| compound | symmetry | case | theory | remark | total magnetic moment per cell [μB] | largest on-site spin moment [μB] |
|---|---|---|---|---|---|---|
| marcasite-type FeSe2 | Pnnm | I substituting for Se, 1 in 16 | DFT (PBE) | doubtful: the moment doesn't fit the electron count, so bands are partly filled on this k-mesh | 0.889 | 0.153 |
| ordered Ge0.5Si0.5S2 | I-4 | Ga substitutional on Ge, 1 of 5 replaced | DFT (PBE) | doubtful: the moment doesn't fit the electron count, so bands are partly filled on this k-mesh | 0.658 | 0.048 |